First-principles data

Si3Ge2Sn in Imm2, orthorhombic, +0.5% (001) biaxial strain | PET-OMat-S (machine-learned potential) | volume 23.9 Å³ per atom